## cyclo[CH(SiCl)CHCHCHCH] adsorbed on Si-terminated C49-TiSi2(021) (axes a < c < b)
optB88-vdW//rev-vdW-DF2 results
remark: the same calculation in rev-vdW-DF2 missed its lab check
E<sub>form</sub> using HCl, SiH<sub>4</sub>, CH<sub>4</sub> and H<sub>2</sub> gases as references: 3.82 eV

## tetragonal zirconium copper silicide Zr<sub>3</sub>Cu<sub>4</sub>Si<sub>6</sub> (I4/mmm, #139), r2SCAN-relaxed structure
HSE06 + Boltzmann transport with a constant mean free path results
remark: the same calculation in r2SCAN missed its lab check; so anisotropic that a polycrystal's value can lie far from the mean
normal Hall coefficient at 295 K (low field along a, negative for n-type conduction): 6.96 ×10⁻¹⁰ m³/C
ordinary Hall resistivity per unit field ρ<sub>H</sub>/B at 295 K for weak B along c (negative for electron-like conduction): 1.27 ×10⁻¹⁰ m³/C
295 K ordinary Hall coeff. (low field, avg. over directions, − for electrons, + for holes): 5.07 ×10⁻¹⁰ m³/C

## oxygen interstitial close to the amorphous HfO<sub>2</sub>/amorphous InGaZnO<sub>4</sub> interface, host a-InGaZnO<sub>4</sub>, depth from interface 1: 1.4 Å, bonded neighbors: 1 O at q = +2, 1 Ga and 3 Zn at q = -2, Fermi level: VBM of a-InGaZnO<sub>4</sub>, reservoir: O<sub>2</sub> molecules
HISS results
remark: one site in one model; the defect moves or rebonds away from this site; not checked against measurements
formation energy (q = 0): 0.35 eV

## Σ21(541) STGB (tilt axis [-111]) in fcc-Au
DFT (PBEsol) results
remark: not checked against measurements; may depend on the cell's size
interfacial work of separation: 1.97 J/m2

## gas-phase dissociative ionization e⁻ + Ga(O)Me → GaO⁺ + CH3 + 2 e⁻
PBE0-D3(BJ)//ωB97X-D3(BJ) results
remark: not checked against measurements
0 K thermochemical limit for the reaction: 12.61 eV

## otherwise H-covered Si(001)-2×1 with unrebonded SB steps, reaction Br* + H* → HBr(g) (recombinative desorption) at two neighbouring atoms of a step's edge (Ge-Br and Ge-H), 4.73 nm² cell
transition-state theory on rev-vdW-DF2//r²SCAN+rVV10 results
remark: r2SCAN+rVV10 missed its lab check on barriers; a spin crossing wasn't calculated; a state with two lone dangling bonds may have a lower, spin-polarized form; the products lie above the transition state; the saddle may be that of another motion
log10 k (k in s⁻¹) at 400 °C: -2.1
log10 k (k in s⁻¹) at 600 °C: 1.4
log10 k (k in s⁻¹) at 800 °C: 3.6
log10 k (k in s⁻¹) at 1000 °C: 5.2

## substitutional N atom in the topmost atomic layer of the stepped Rh(211) surface, relaxed N position: off-site
BEEF-vdW on rescaled rev-vdW-DF2 geometries results
remark: the same calculation in rev-vdW-DF2 missed its lab check on pure metals; metastable, as the impurity lies lower away from the site
substitution energy E<sub>sub</sub> with NH<sub>3</sub> gas minus 3/2 H<sub>2</sub> as the N reservoir and solid Rh as the Rh reservoir: 1.00 eV
segregation energy E<sub>seg</sub> with respect to the same type of site at a depth of 4.5 Å (negative if this site is favoured): -2.57 eV

## hydroxylated (-111) surface of monoclinic HfO<sub>2</sub> with 2.3 terminal and 2.3 bridging OH groups per nm², Cl atom (bonded to Hf of the surface; accepting an H bond from O) of reacted Si2Cl6 (split into Cl5Si2 (on Hf and O) and Cl (on Hf)), 0.76 nm⁻² coverage
r²SCAN on r²SCAN+rVV10 geometries results
remark: other products may be lower
ground-state q<sub>Bader</sub>(Cl): -0.69 e
final-state Bader charge of Cl, including the core-hole charge: 0.04 e
Bader electron gain ΔN of the adsorbate in response to core ionization (overestimates the transferred charge): 0.23

## B2 NiAl (Pm-3m), Zn on Al's site
r2SCAN meta-GGA results
remark: not checked against measurements
principal value of the isotropic elastic dipole tensor, P (positive = expansive): -0.4 eV

## gas-phase dissociation Co(CO)2(NO)(OH2)⁻ (in loosely held pieces) → Co(CO)2(OH2) + NO⁻
ωB97M-V//ωB97X-D3(BJ) results
remark: not checked against measurements; spin-contaminated
ΔE of dissociation at 0 K: 3.00 eV

## vacuum-separated ZrO<sub>2</sub> (111) slab containing 2 cation planes and constructed from the cubic structure (space group Fm-3m), pristine surface, fixed symmetry
PBEsol on r²SCAN+rVV10 geometries results
remark: not checked against measurements
bulk energy difference ΔE, parent phase minus monoclinic (P21/c) phase: 143.3 meV per cation

## gas-phase reaction YCl2(OtBu) → YCl2 + OtBu
ωB97M(2)//PBE0-D3(BJ) results
remark: not checked against measurements
DH_298 (bond dissociation enthalpy): 498.6 kJ mol⁻¹

## symmetric cleavage of the isolated [AlF<sub>3</sub>]2 dimer into two neutral AlF<sub>3</sub> units
B2GP-PLYP-D3(BJ)//ωB97X-D3(BJ) results
remark: not checked against measurements
BDE(0 K): 2.10 eV

## ScAl (Pm-3m), Cl migration by the interstitial mechanism, under 1 bar each of HCl and H2, as if the solution stayed dilute and no compound formed
PBEsol + harmonic transition-state theory on rescaled r²SCAN geometries and vibrations results
remark: not checked against measurements
log10 permeability in atoms/(m·s) at 100 °C: -23.1
log10 permeability in atoms/(m·s) at 400 °C: -5.0
log10 permeability in atoms/(m·s) at 800 °C: 3.5

## cubic nickel disilicide (Fm-3m, #225), W<sub>Ni</sub>
RPBE + defect scattering theory results
remark: not checked against measurements; the real crystal may never be dilute in its defects
dilute-limit defect resistivity per at.%: 22.3 μΩ cm per at.%

## Al3Ta (I4/mmm), interstitial Ta, D022 structure
LAK + defect scattering theory results
remark: not checked against measurements; only the initial slope, as a whole at.% may add far less; may not be converged with the cell's size; a host atom left its site as it relaxed; spin-orbit coupling would change it
Tr(Δρ<sub>0</sub>)/(3c) (c → 0): 155 μΩ cm per at.%